Calculated properties

fourth transition state in the aqueous cleavage of the Si-Si bond of SiH2F-SiH3 (a cluster model of silicon) by NH2O⁻, 3 further explicit waters, etchant at 1 mol/L, associative path; at this point: H transfer | B3LYP-D4/C-PCM | Si–Si(leaving group) distance 4.263 angstrom | magnitude of the imaginary wavenumber 982 1/cm
second transition state in the aqueous oxidation of the Si-Si bond of Si(OH)F-Si on an edge of a ten-atom cage cut from silicon and capped with H, as on a (100) face (a cluster model of silicon) by ClO⁻, 3 further explicit waters, etchant at 1 mol/L, multistep oxidation; at this point: Si-O forms, Si-Si breaks and O-Cl breaks | B3LYP-D4/C-PCM | Si–Si(leaving group) distance 2.437 angstrom | magnitude of the imaginary wavenumber 240 1/cm
the first transition state in the aqueous cleavage of the Si-Si bond of SiF3-Si(OH)3 (a cluster model of silicon) by HF2⁻, 3 further explicit waters, etchant at 1 mol/L, associative path; at this point: Si-F forms | B3LYP-D4/C-PCM | Si–Si(leaving group) distance 2.349 angstrom | magnitude of the imaginary wavenumber 144 1/cm | length of the partially formed Si-F bond 2.283 angstrom | ∠(incoming group···central atom–leaving group) 82 deg
the second transition state in the aqueous oxidation of the Si-Si bond of SiF3-SiH3 (a cluster model of silicon) by HO2⁻, 3 further explicit waters, etchant at 1 mol/L, multistep oxidation; at this point: Si-O forms and 3 H transfers | B3LYP-D4/C-PCM | Si–Si(leaving group) distance 2.402 angstrom | magnitude of the imaginary wavenumber 630 1/cm | length of the partially formed Si-O bond 1.884 angstrom | ∠(incoming group···central atom–leaving group) 86 deg
intermediate in the aqueous oxidation of the Si-Si bond of SiH₂(SiH₃)-SiH₃ (a cluster model of silicon) by H₂O₂, 4 further explicit waters, etchant at 1 mol/L, multistep oxidation; at this point: with the bond whole | B3LYP-D4/C-PCM | Si–Si(leaving group) distance 2.362 angstrom
second intermediate in the aqueous cleavage of the Si-Si bond of Si(SiH3)2(OH)-SiH3 (a cluster model of silicon) by NH3, 3 further explicit waters, etchant at 1 mol/L, associative path; at this point: with the bond broken and a new group on the center | B3LYP-D4/C-PCM | Si–Si(leaving group) distance 4.002 angstrom | new-bond length d(Si–N) 1.853 angstrom | ∠(new bond, bond to LG) 98 deg
first intermediate in the aqueous cleavage of the Si-Si bond of Si(OH)3-SiH(SiH3)2 (a cluster model of silicon) by water, 3 further explicit waters, in pure water, associative path; at this point: adduct | B3LYP-D4/C-PCM | Si–Si(leaving group) distance 2.350 angstrom
second transition state in the aqueous cleavage of the Si-Si bond of SiF3-SiH2PH2 (a cluster model of phosphorus-doped silicon) by HF2⁻, 3 further explicit waters, etchant at 1 mol/L, associative path; at this point: Si-F forms and H transfer | B3LYP-D4/C-PCM | Si–Si(leaving group) distance 2.360 angstrom | magnitude of the imaginary wavenumber 140 1/cm | length of the partially formed Si-F bond 2.373 angstrom | ∠(incoming group···central atom–leaving group) 78 deg
first transition state in the aqueous cleavage of the Si-Si bond of Si(SiH3)3-SiH3 (a cluster model of silicon) by water (helped by H3PO4), 3 further explicit waters, etchant at 1 mol/L, associative path; at this point: Si-O forms and 2 H transfers | B3LYP-D4/C-PCM | Si–Si(leaving group) distance 2.561 angstrom | magnitude of the imaginary wavenumber 522 1/cm | length of the partially formed Si-O bond 1.939 angstrom | ∠(incoming group···central atom–leaving group) 177 deg
the first intermediate in the aqueous cleavage of the Si-Si bond of SiF-Si across the dimer of a nine-atom cage cut from Si(100) and capped with H (a cluster model of silicon) by water, 3 further explicit waters, in pure water, associative path; at this point: adduct | B3LYP-D4/C-PCM | Si–Si(leaving group) distance 2.385 angstrom | new-bond length d(Si–O) 1.736 angstrom | ∠(new bond, bond to LG) 126 deg
the intermediate in the aqueous oxidation of the Si-Si bond of SiF3-SiH2PH2 (a cluster model of phosphorus-doped silicon) by peracetic acid, 3 further explicit waters, etchant at 1 mol/L, multistep oxidation; at this point: adduct | B3LYP-D4/C-PCM | Si–Si(leaving group) distance 2.362 angstrom | new-bond length d(Si–O) 1.809 angstrom | ∠(new bond, bond to LG) 85 deg
intermediate in the aqueous oxidation of the Si-Si bond of SiH(OSiH3)2-SiH3 (a cluster model of silicon's native oxide) by peracetic acid with HF, 3 further explicit waters, etchant at 1 mol/L, its parts already together, multistep oxidation; at this point: adduct | B3LYP-D4/C-PCM | Si–Si(leaving group) distance 2.346 angstrom
the third transition state in the aqueous cleavage of the Si-Si bond of SiH2(SiH3)-SiH3 (a cluster model of silicon) by OH⁻, 1 further explicit water, etchant at 1 mol/L, associative path; at this point: H transfer | B3LYP-D4/C-PCM | Si–Si(leaving group) distance 4.038 angstrom | magnitude of the imaginary wavenumber 1042 1/cm
the second transition state in the aqueous cleavage of the Si-Si bond of Si(OH)F-Si on an edge of a ten-atom cage cut from silicon and capped with H, as on a (100) face (a cluster model of silicon) by acid hydrolysis with H3O⁺, 3 further explicit waters, etchant at 1 mol/L, associative path; at this point: H transfer | B3LYP-D4/C-PCM | Si–Si(leaving group) distance 2.449 angstrom | magnitude of the imaginary wavenumber 295 1/cm
TS-1 of Si-Si bond breaking by the HF₂⁻ anion in the silicon model cluster Si(SiH₃)(OH)₂-SiH₃ in aqueous solution, 6 further explicit waters, etchant at 1 mol/L, associative path; at this point: Si-F forms | B3LYP-D4/C-PCM | Si–Si(leaving group) distance 2.388 angstrom | magnitude of the imaginary wavenumber 120 1/cm | length of the partially formed Si-F bond 2.091 angstrom | ∠(incoming group···central atom–leaving group) 177 deg
transition state 2 in the aqueous-phase scission of the Si-Si bond of Si(SiH₃)F₂-SiH₃, a cluster model of Si, by the HF₂⁻ anion, 2 further explicit waters, etchant at 1 mol/L, associative path; at this point: Si-Si breaks | B3LYP-D4/C-PCM | Si–Si(leaving group) distance 3.195 angstrom | magnitude of the imaginary wavenumber 68 1/cm
transition state in the aqueous oxidation of the Si-Si bond of SiH(SiH3)(OH)-SiH3 (a cluster model of silicon) by H2O2 with HF, 3 further explicit waters, etchant at 1 mol/L, its parts already together, one-step oxidation; at this point: 2 Si-O bonds form, Si-Si breaks, O-O breaks and 3 H transfers | B3LYP-D4/C-PCM | Si–Si(leaving group) distance 2.474 angstrom | magnitude of the imaginary wavenumber 304 1/cm | length of the partially formed Si-O bond 1.779 angstrom | ∠(incoming group···central atom–leaving group) 76 deg
third transition state in the aqueous cleavage of the Si-Si bond of SiH(NH2)2-SiH3 (a cluster model of silicon-rich nitride) by water, 3 further explicit waters, in pure water, associative path; at this point: Si-O forms | B3LYP-D4/C-PCM | Si–Si(leaving group) distance 2.345 angstrom | magnitude of the imaginary wavenumber 133 1/cm | length of the partially formed Si-O bond 2.513 angstrom | ∠(incoming group···central atom–leaving group) 75 deg
the second transition state in the aqueous cleavage of the Si-Si bond of SiH3-SiH3 (a cluster model of silicon) by OH⁻, 2 further explicit waters, etchant at 1 mol/L, associative path; at this point: Si-Si breaks | B3LYP-D4/C-PCM | Si–Si(leaving group) distance 2.732 angstrom | magnitude of the imaginary wavenumber 101 1/cm
second intermediate in the aqueous cleavage of the Si-Si bond of Si(SiH3)3-SiH3 (a cluster model of silicon) by water (helped by NH3), 3 further explicit waters, etchant at 1 mol/L, associative path; at this point: with the bond broken and a new group on the center | B3LYP-D4/C-PCM | Si–Si(leaving group) distance 4.144 angstrom | new-bond length d(Si–O) 1.676 angstrom | ∠(new bond, bond to LG) 43 deg
third transition state in the aqueous cleavage of the Si-Si bond of SiH-Si at a corner of a ten-atom cage cut from silicon and capped with H, as on a (111) face (a cluster model of silicon) by OH⁻ with N(CH3)4⁺, 3 further explicit waters, etchant at 1 mol/L, its parts already together, associative path; at this point: H transfer | B3LYP-D4/C-PCM | Si–Si(leaving group) distance 4.078 angstrom | magnitude of the imaginary wavenumber 1022 1/cm